Formula & Symmetry & System & Theory & Remark & Result \\
\hline
ordered Hf$_{0.5}$Zr$_{0.5}$O$_{2}$ & Pc & H–Si defect pair ($\mathrm{H_{i}}$–$\mathrm{Si_{Hf}}$), polar orthorhombic phase, Hf and Zr in alternate (001) planes, charge 0, spin 1/2, about C1 symmetry, nucleus: H with 1 O at 1.00 Å, part of the defect, 1.89 Å from the atom with the most spin & HSE06 & this charge is never the stable one & isotropic ¹H hyperfine coupling a -5.18 MHz; axial ¹H hyperfine coupling b (A∥ = a + 2b) 35.9 MHz; net spin on the atom (in its Voronoi cell) 0.221 electrons; net s spin on the atom (in its PAW sphere) 0.001 electrons; net p spin on the atom (in its PAW sphere) 0.021 electrons \\
α-quartz GeO2 & P3121 & interstitial H next to interstitial H, charge +1, spin 1/2, about C1 symmetry, nucleus: H with 1 O at 0.98 Å, part of the defect, 2.81 Å from the atom with the most spin & PBEsol on HSE06 geometries & this charge is never the stable one & isotropic ¹H hyperfine coupling a 24.3 MHz; axial ¹H hyperfine coupling b (A∥ = a + 2b) 5.79 MHz; net spin on the atom (in its Voronoi cell) 0.020 electrons \\
monoclinic HfO2 & P21/c & Y on Hf's site next to interstitial H, charge +1, spin 1/2, about C1 symmetry, nucleus: H with 1 O at 0.98 Å and 1 Hf at 2.35 Å, part of the defect, 2.82 Å from the atom with the most spin & DD-PBE0 on HSE06 geometries & - & isotropic ¹H hyperfine coupling a -0.53 MHz; axial ¹H hyperfine coupling b (A∥ = a + 2b) 2.79 MHz; net spin on the atom (in its Voronoi cell) -0.001 electrons \\
bixbyite yttria & - & H–Zr defect pair ($\mathrm{H_{i}}$–$\mathrm{Zr_{Y}}$), charge -1, spin 1/2, on the Y site with 6 O at a mean 2.28 Å, about C1 symmetry, nucleus: H with 4 Y at 2.28 to 2.35 Å and 5 O at 2.53 to 2.60 Å, part of the defect, 4.43 Å from the atom with the most spin & DD-PBE0 on HSE06 geometries & - & isotropic ¹H hyperfine coupling a -0.04 MHz; axial ¹H hyperfine coupling b (A∥ = a + 2b) 0.54 MHz; net spin on the atom (in its Voronoi cell) 0.000 electrons \\
h-boron nitride & - & H–O defect pair ($\mathrm{H_{i}}$–$\mathrm{O_{N}}$), at the measured lattice, charge +1, spin 1/2, about Cs symmetry, nucleus: H with 1 B at 1.35 Å, part of the defect and with the most spin & DD-PBE0 on HSE06 geometries & - & isotropic ¹H hyperfine coupling a 755 MHz; axial ¹H hyperfine coupling b (A∥ = a + 2b) 13.4 MHz; net spin on the atom (in its Voronoi cell) 0.348 electrons \\